Computed values

Q: What does DFT-r2SCAN give for Bi$_{2}$O$_{3}$ (bismuth(III) oxide) (space group No. 167)?
A: The average atomic basin volume of bismuth from Bader analysis is 19.3 Å^3 and the average atomic basin volume of oxygen from Bader analysis is 14.0 Å^3.

Task: estimate the DFT-r2SCAN result for Cu$_{2}$CoTe$_{3}$ (space group No. 12).
Answer: average atomic basin volume of copper from Bader analysis 14.9 Å^3, average atomic basin volume of cobalt from Bader analysis 12.2 Å^3 and average atomic basin volume of tellurium from Bader analysis 30.1 Å^3